## Ti2Pd9Sn in P4/mmm
DFT (r2SCAN) results
R at λ = 450 nm: 61 %
R at λ = 550 nm: 66 %
R at λ = 633 nm: 66 %
R at λ = 650 nm: 66 %

## V4PtGa in Cmc21
DFT (r2SCAN) results
R at λ = 450 nm: 57 %
R at λ = 550 nm: 58 %
R at λ = 633 nm: 60 %
R at λ = 650 nm: 60 %